Simulation summary

r2SCAN+rVV10+SOC run on Tl3SCl [C2/m], Ca substituting for Tl (next to 3 S), 1 in 18 finished: substitution energy = -2.28 eV
r2SCAN+rVV10 run on K4NaAt5 [R-3m], (11-20) surface, 7.5 Å film finished: ionization energy = 5.19 eV
DFT-r2SCAN run on Ga2AgLiSe4 [I-4], substitutional I on the Se site, 1 in 20 finished: lattice constant a = 5.967 Å, lattice constant c = 11.12 Å, mean distance from the doped site to its 4 nearest neighbours = 2.843 Å, change in volume per atom = 2.652 %
DFT-PBEsol run on ZnCd2SeTe2 (0 1 0) surface [Cm], 6.6 Å film finished: surface energy = 0.33 J/m2
DFT-PBEsol run on Ti8C3P2N3 [P-3m1], S substituting for P, 16.7% S finished: density of states within about 0.4 eV of the Fermi level = 0.316 states/eV per atom
DFT-r2SCAN run on palmierite-type Nb2Ba3O8 [R-3m] finished: computed band gap = 5.26 eV
DFT-HSE06 run on FePt2Ni6 [C2/m], (001) surface, 14.4 Å film finished: work function = 4.71 eV
DFT-r2SCAN run on InPd4Sc2Y (10-10) surface [R-3m], 5.4 Å film finished: surface energy = 1.28 J/m2
r2SCAN+D3(BJ)-ATM+SOC run on PtSn4S9Se [P3m1], neutral Sn-site vacancy (site 3 of 4), 45-atom cell, from the pure elements (remark: doubtful: it includes the strain energy of another functional's geometry) finished: formation energy = 3.56 eV
DFT-r2SCAN run on Ni4Pt3CoFe [Cm] finished: density = 13.80 g/cm³, mean distance to the nearest neighbour = 2.543 Å, lattice constant a = 11.11 Å, lattice constant b = 3.609 Å, lattice constant c = 5.910 Å, β of the conventional cell = 108.3 °
DFT-r2SCAN run on Y5Ge3 [P6_3/mcm], substitutional Si on the Ge site, 1 in 12 finished: density of states within about 0.4 eV of the Fermi level = 0.531 states/eV per atom
r2SCAN+rVV10 run on Sn2LaBa3O9 [P-3m1], neutral Ba-site vacancy (site 1 of 2), 30-atom cell, from the pure elements finished: formation energy = 10.43 eV
LAK run on ordered Ru5Si0.5Ge0.5 [C2/m] (remark: doubtful: it includes the strain energy of another functional's geometry) finished: formation energy = 0.05 eV/atom
DFT-r2SCAN run on AlNiIrZr [F-43m] finished: computed band gap = 0.00 eV
DFT-HSE06 run on AgAu4Mn [P4/mmm] (remark: not the ground state) finished: computed band gap = 0.00 eV
r2SCAN+rVV10 run on GaFe8 [I4/mmm] finished: volume = 11.8 Å³/atom